Simulation summary

| compound | space group | system | theory | remark | result |
|---|---|---|---|---|---|
| γ-GeSi2N4 | - | H in an interstitial position | r²SCAN | in a cell of 28 atoms | E_bind (single H interstitial) -3.53 eV; relaxation volume of one H interstitial 3.0 Å3 |
| Ti7Ta5Pd16 | P4/mmm | H in an interstitial position | r²SCAN | - | E_bind (single H interstitial) 0.47 eV; relaxation volume of one H interstitial 2.5 Å3; change in total magnetic moment of the cell on adding one H atom 0.00 μB |
| Co2IrPd6Pt | P4/nmm | H in an interstitial position | r²SCAN | - | E_bind (single H interstitial) 0.07 eV; relaxation volume of one H interstitial 2.7 Å3; change in total magnetic moment of the cell on adding one H atom 0.78 μB; decrease in total magnetic moment on adding one H atom -0.78 μB |
| Y6ScMg22 | R3m | H in an interstitial position | r²SCAN | - | E_bind (single H interstitial) 1.20 eV; relaxation volume of one H interstitial -0.6 Å3; change in total magnetic moment of the cell on adding one H atom 1.49 μB |
| IrAu15Al32 | Im-3m | interstitial H | r²SCAN | - | E_bind (single H interstitial) -0.24 eV; relaxation volume of one H interstitial 2.1 Å3; change in total magnetic moment of the cell on adding one H atom 0.00 μB |
| TaMo5N9 | Cm | H in an interstitial position | r²SCAN | in a cell of 30 atoms | E_bind (single H interstitial) 1.09 eV; relaxation volume of one H interstitial 0.8 Å3 |
| Ba6Mg19Al4 | R3m | H in an interstitial position | r²SCAN | - | E_bind (single H interstitial) 1.02 eV; relaxation volume of one H interstitial -10.0 Å3; change in total magnetic moment of the cell on adding one H atom -0.90 μB |
| TaWTcC2N | P3m1 | H in an interstitial position | r²SCAN | - | E_bind (single H interstitial) -0.36 eV; relaxation volume of one H interstitial 2.6 Å3; change in total magnetic moment of the cell on adding one H atom 0.00 μB |
| SmNiGa4 | Cmcm | H in an interstitial position | r²SCAN | 4f moments left out | E_bind (single H interstitial) -0.41 eV; relaxation volume of one H interstitial 4.7 Å3; change in total magnetic moment of the cell on adding one H atom 0.00 μB |
| Cs2NaFe2Co10As36 | P-3 | H in an interstitial position | r²SCAN | - | E_bind (single H interstitial) -1.07 eV; relaxation volume of one H interstitial 5.6 Å3; change in total magnetic moment of the cell on adding one H atom 1.19 μB |
| Lu8Sc7In4HfN20 | R3m | H in an interstitial position | r²SCAN | - | E_bind (single H interstitial) -1.24 eV; relaxation volume of one H interstitial 2.9 Å3; change in total magnetic moment of the cell on adding one H atom 0.00 μB |
| Li12Ni9Al26Si | P-3m1 | interstitial H | BEEF-vdW | - | E_bind (single H interstitial) -0.89 eV; relaxation volume of one H interstitial 3.5 Å3; change in total magnetic moment of the cell on adding one H atom 0.00 μB |
| LaPrNi8Ru2 | C222 | interstitial H | r²SCAN | 4f moments left out | E_bind (single H interstitial) 0.14 eV; relaxation volume of one H interstitial 2.8 Å3; change in total magnetic moment of the cell on adding one H atom -0.62 μB |
| SrPd2As2 | P4/nmm | interstitial H | r²SCAN | - | E_bind (single H interstitial) -0.46 eV; relaxation volume of one H interstitial 7.8 Å3; change in total magnetic moment of the cell on adding one H atom 0.00 μB |
| CaCeAlGeO6 | R3 | H in an interstitial position | r²SCAN+U | may include the filling of a band | E_bind (single H interstitial) -3.45 eV |
| ReRuAlSi2 | I4mm | H in an interstitial position | r²SCAN | - | E_bind (single H interstitial) -0.90 eV; relaxation volume of one H interstitial 4.5 Å3; change in total magnetic moment of the cell on adding one H atom 1.02 μB |